First-principles data

compound & symmetry & theory & density of states within about 0.2 eV of the Fermi level [states/eV per atom] \\
\hline
NbMo2Se2Te4 & P3m1 & HSE & 0.396 \\